{"formula": "4H-SiC", "case": "F-F pair (F_C–F_i), 4H polytype, charge +1, spin 1/2, on the quasi-cubic site of C, about C1 symmetry, nucleus: Si with 1 F at 1.82 Å and 3 C at 1.83 to 1.86 Å, with the most spin", "xc": "r2SCAN on HSE06 geometries", "remark": "probably depends on the cell's size; the isotropic part lacks core polarization", "isotropic ²⁹Si hyperfine parameter A_iso [MHz]": -58.6, "²⁹Si anisotropic HFCC A_aniso (A∥ = A_iso + 2A_aniso) [MHz]": -17.8}
{"formula": "Si", "case": "substitutional Ta impurity (Ta_Si), charge -1, spin 1, about Td symmetry, nucleus: Si with 4 Si at 2.34 to 2.36 Å, 3.89 Å from the atom with the most spin, mean of 12 alike", "xc": "r2SCAN on HSE06 geometries", "remark": "the isotropic part lacks core polarization", "isotropic ²⁹Si hyperfine parameter A_iso [MHz]": -28.3, "²⁹Si anisotropic HFCC A_aniso (A∥ = A_iso + 2A_aniso) [MHz]": -0.74}
{"formula": "alpha-quartz SiO2", "sg": "P3_221", "case": "P incorporated on the O sublattice (P_O), charge +1, spin 1, about C1 symmetry, nucleus: Si with 3 O at 1.59 Å and 1 P at 2.23 Å, 2.23 Å from the atom with the most spin", "xc": "PBEsol on HSE06 geometries", "remark": "the ground state is unsure; the isotropic part lacks core polarization", "isotropic ²⁹Si hyperfine parameter A_iso [MHz]": -10.9, "²⁹Si anisotropic HFCC A_aniso (A∥ = A_iso + 2A_aniso) [MHz]": -1.95}
{"formula": "β-Si3N4", "sg": "P63/m", "case": "N on Si's site, charge -2, spin 1/2, about C1 symmetry, nucleus: Si with 4 N at 1.73 to 1.78 Å, 2.76 Å from the atom with the most spin", "xc": "DD-PBE0 on HSE06 geometries", "remark": "the isotropic part lacks core polarization", "isotropic ²⁹Si hyperfine parameter A_iso [MHz]": -14.2, "²⁹Si anisotropic HFCC A_aniso (A∥ = A_iso + 2A_aniso) [MHz]": -1.96}